Calculated properties

* Ti2TaMn3 [P4/mmm, No. 123]: DFT-PBEsol second-order elastic constant C33 390.4 GPa, second-order elastic constant C44 59.31 GPa, ν (Hill average) 0.327, polycrystalline longitudinal elastic wave velocity vl 5.933 km s⁻¹, transverse acoustic velocity vT in polycrystalline form 3.010 km s⁻¹, ΘD (elastic) 426.1 K
* Cd2STe [P3m1, No. 156], neutral Te interstitial (Te_i), relative to the pure elements, supercell of 36 atoms: DFT-r2SCAN energy of formation 1.48 eV
* LaIr3Zn2 [P6/mmm], neutral Ir vacancy, 36-atom cell: vdW-DF-C09 electronic DOS in a window of about ±0.4 eV centered on the Fermi energy 0.738 states/eV per atom
* Ba2Ag6As5 [I4/mmm, No. 139], (101) slab, 8.9 Å thick film: DFT-PBEsol E_surf 0.66 J/m²
* LiIrF6 [R-3, No. 148], (10-10) slab, 4.5 Å thick film: HISS calculated bandgap 2.70 eV
* MgCd5Te6 [P-4m2, No. 115], I atom occupying a Te lattice site (ITe) (site 1 of 3), on 1 of 12 sublattice sites: DFT-HSE06 ΔE_sub 1.34 eV
* Ti6CuAl5 [Cmmm, No. 65], Nb atom occupying a Ti lattice site (NbTi) (next to 6 Al, 2 Cu and 4 Ti), on 1 of 18 sublattice sites: DFT-HSE06 electronic DOS in a window of about ±0.4 eV centered on the Fermi energy 0.604 states/eV per atom
* Pd2AsTe [P21/c, No. 14], (010) slab, 9.7 Å thick film: HSE12s (remark: doubtful: it includes the strain energy of another functional's geometry) E_surf 0.72 J/m²
* HfNb3Mo2N6 [P3m1, No. 156]: PET-OMAD-S (machine-learned potential) bulk modulus 301 GPa
* Pd4Au2Cu5 [C2/m], (100) surface, 12.8 Å film: DFT-r2SCAN E_surf 1.68 J/m²
* Mg2La3Au3Sn [Amm2], (010) surface, 19.6 Å film: HISS electronic DOS in a window of about ±0.2 eV centered on the Fermi energy 0.574 states/eV per atom
* Mg3ZnGa4 [Immm, No. 71]: DFT-HSE06 (remark: doubtful: it includes the strain energy of another functional's geometry) heat of formation -0.05 eV per atom
* Zr5Si3 [P-31m, No. 162]: HSEsol electronic DOS in a window of about ±0.4 eV centered on the Fermi energy 0.355 states/eV per atom
* Sb16Te5Se [P2/m, No. 10]: HSEsol calculated bandgap 0.00 eV
* BaSr4InAl5 [P-6m2, No. 187]: optB86b-vdW electronic DOS in a window of about ±0.4 eV centered on the Fermi energy 0.604 states/eV per atom
* Na2TiF6 [P-31m]: PBE0 median ħω of optical transitions 12.30 eV
* LuAlSi [Cmcm, No. 63], neutral Lu-on-Al antisite defect (LuAl), relative to the pure elements, supercell of 36 atoms: DFT-HSE06 (remark: doubtful: it includes the strain energy of another functional's geometry) energy of formation 1.05 eV
* chalcopyrite CdSiAs2, Sc atom occupying a Cd lattice site (ScCd), on 1 of 8 sublattice sites: vdW-DF2 calculated E_gap (HOMO-LUMO) 0.000 eV
* Ti2Ga [I4/mmm, No. 139], Al atom occupying a Ga lattice site (AlGa), on 1 of 9 sublattice sites: DFT-PBEsol ΔE_sub 0.35 eV
* La2Pt3Sn [P63/mmc, No. 194], Al atom occupying a Sn lattice site (AlSn), on 1 of 6 sublattice sites: DFT-HSE06 (remark: doubtful: it includes the strain energy of another functional's geometry) ΔE_sub -0.14 eV
* Sr2Ir3CuGa4 [P-4m2], neutral H interstitial, 30-atom cell: HSEsol electronic DOS in a window of about ±0.4 eV centered on the Fermi energy 0.363 states/eV per atom
* Zr5C4N [Immm]: DFT-PBEsol frequency of the lowest Γ-point optical mode (negative values denote imaginary frequencies) 143.1 1/cm
* V2Ti2O7 [P-1, No. 2], (010) slab, 10.0 Å thick film: DFT-PBEsol net magnetic moment μ 0.36 μB per atom
* MgCdZn2Se4 [P3m1, No. 156], In atom occupying a Zn lattice site (InZn) (site 1 of 2), on 1 of 8 sublattice sites: DFT-r2SCAN a-axis length 4.178 angstrom, unit-cell parameter c 13.65 angstrom, average distance from the dopant site to its 4 nearest neighbors 2.729 angstrom, per-atom volume change ΔV/V0 2.726 %
* Nb6Cr7 [R-3m], (10-11) surface, 4.2 Å film: HISS calculated bandgap 0.00 eV
* La5Cu4Zn [P4/mmm, No. 123], (110) slab, 5.1 Å thick film: HSEsol electronic DOS in a window of about ±0.2 eV centered on the Fermi energy 0.888 states/eV per atom
* FeSbTe [P21/c, No. 14], (001) slab, 5.9 Å thick film: PBEsol+SOC E_surf 0.75 J/m²
* quartz (SiO2) [P3221, No. 154], (0001) slab, 9.1 Å thick film: r²SCAN+rVV10 IP 8.70 eV [observed: SiO2 (amorphous): ionisation energy 9.4 eV]
* NiAg7Al8 [Pm-3m, No. 221]: PET-OMat-S (machine-learned potential) volume 16.0 Å³/atom
* Y3Au2Ag3 [P-62m, No. 189], (10-10) slab, 19.1 Å thick film: WC electronic DOS in a window of about ±0.2 eV centered on the Fermi energy 0.703 states/eV per atom
* XA-type Fe2CoSi: DFT-HSE06 electronic DOS in a window of about ±0.2 eV centered on the Fermi energy 0.538 states/eV per atom, spin polarisation of the electronic states near the Fermi level -50.64 %, maximum spin magnetic moment on a single atom 3.015 μB
* HfTiSi2O8 [Pm, No. 6], S atom occupying an O lattice site (SO) (site 8 of 8), on 1 of 32 sublattice sites: DFT-HSE06 calculated largest spacing between adjacent energy levels near the Fermi level 3.469 eV, calculated E_gap (HOMO-LUMO) 3.469 eV